Crystal & Space group & Case & Method & Remark & Result \\
\hline
VSe & P63/mmc & - & HSEsol & not the ground state & max. atomic spin moment m$_s$ 2.669 μB \\
Rb$_4$IrO$_4$ & C2/m & - & r²SCAN+rVV10 & - & max. atomic spin moment m$_s$ 1.353 μB \\
KCrS$_2$ (potassium chromium disulfide) & P$\bar{3}$m1 & (11$\bar{2}$0) face, 7.2 Å slab & HSEsol & - & max. atomic spin moment m$_s$ 3.140 μB \\
NaNiO$_2$ (sodium nickel oxide) & P2$_1$/c & (110) face, 11.7 Å slab & r²SCAN+rVV10 & - & max. atomic spin moment m$_s$ 1.433 μB \\
ZrVS2Se2 & P2/m & sheet, 1 layer & HSE12 & - & max. atomic spin moment m$_s$ 1.700 μB \\
Na$_2$FeSe$_2$ & Ibam & - & PBEsol+SOC & not the ground state & max. atomic spin moment m$_s$ 3.218 μB; largest magnitude of the atomic orbital moment μ$_L$ 0.089 μB \\
FePbO$_3$ & R$\bar{3}$ & freestanding sheet, 2-layer-thick film & r²SCAN+rVV10 & - & max. atomic spin moment m$_s$ 4.005 μB \\
Cs$_2$KCr$_3$Te$_6$ & C2/m & - & LDA & - & max. atomic spin moment m$_s$ 3.096 μB \\
FeSeO3F & P21/c & - & PBEsol & not the ground state & max. atomic spin moment m$_s$ 3.886 μB \\
cubic Laves phase TiCo$_2$ & - & - & LDA & - & max. atomic spin moment m$_s$ 0.000 μB \\
MgV$_2$O$_2$F$_6$ & C2 & - & SOGGA & - & max. atomic spin moment m$_s$ 1.042 μB \\
Ga$_4$PAs$_2$Sb & Amm2 & neutral vacancy on the Sb sublattice, 32-atom supercell & HSE06 & doubtful: the result may have an error that comes from the set-up or the analysis & max. atomic spin moment m$_s$ 0.038 μB \\